a-InGaZnO4 cooled at a rate of 270 × 10¹² K/s, O atom (bonded to 1 In and 2 Ga; 2.66 Å from the defect) at interstitial H (charge -1; as H on metal; nearest metals Zn at 1.6 Å, Zn at 2.0 Å, In at 2.7 Å, Ga at 2.8 Å and Zn at 3.1 Å)
functional: r²SCAN
remark: not checked against measurements; a learned potential made the glass; usually not the lowest form at this charge; includes a lasting rearrangement of the glass; without the cell's charged background, about 0.2 eV higher per unit of positive charge; with the core hole its sign may differ
initial-state O 1s core-level binding energy shift relative to the O average in the defect-free film: -0.15 eV
change in the atom's initial-state O 1s binding energy on introducing the defect: -0.08 eV